{"formula": "ordered In0.25Ga0.75Te0.25Se0.75", "sg": "P3m1", "xc": "PET-OMAD-S+D3(BJ) (machine-learned potential)", "remark": "without LO-TO splitting", "highest optical phonon frequency at Γ [cm^-1]": 293}